Calculated properties

Formula	Space group	System	Theory	Result
beta-trisilicon tetranitride	-	Mg-O pair (MgSi–ON), Q = +1, S = 1, N site, CN 3, avg. d(N–Si) = 1.74 Å, ~C1	PBEsol on HSE06 geometries	total spin-up minus spin-down population of the Mg atoms 0.00 electrons; total spin-up minus spin-down population of the N atoms 1.99 electrons; total spin-up minus spin-down population of the O atoms 0.00 electrons; total spin-up minus spin-down population of the Si atoms 0.01 electrons
MgO	Fm-3m	N on O's site next to a vacancy of Mg, charge -2, spin 1/2, about C4v symmetry	PBEsol on HSE06 geometries	total spin-up minus spin-down population of the Mg atoms 0.05 electrons; total spin-up minus spin-down population of the N atoms 0.79 electrons; total spin-up minus spin-down population of the O atoms 0.16 electrons